Calculated properties

When 2H-tungsten ditelluride (under uniaxial strain of -1% in the [0001] direction) is calculated with r²SCAN+rVV10, the V/N is 26 Å³ per atom.

We ran PBEsol on Y3As2Se in C2/m and found that its V/N is 24 Å³ per atom.

We ran HSE06 on Zr2Co2Ag in Immm (+1.5% biaxial strain in the (001) plane) (remark: doubtful: it relaxed to a cell whose proportions differ from the given one's by over 8%) and found that its V/N is 18 Å³ per atom.

When Zr6N in P-31m is calculated with SCAN, the V/N is 21 Å³ per atom.